Calculated properties

clean Si(001)-2×1, band of the symmetric Ge-H stretch of GeH2 bonded to Ge and Si (one mode per cell) at the reacting site after the step Ge2H6(g) → Ge2H5* + H* (at neighbouring atoms of two dimers in one row (bare Si and bare Si)), 2.4 nm² cell by PBEsol (remark: not checked against measurements; the product may have lower forms) -> infrared intensity (per cell, field normal to the surface) 23 km/mol
hydroxylated (101) face of α-cristobalite SiO2 with 4.9 OH nm⁻² present as single silanols, band of the Si-O stretch of OH bonded to Mo and Si (mixed with the motion of the slab's own bonds; one mode per cell) at the reacting site after the step Mo(CO)6 → Mo(CO)5* + CO, 1.6 nm² cell by PBEsol (remark: not checked against measurements; the product may have lower forms) -> infrared intensity (per cell, field normal to the surface) 140 km/mol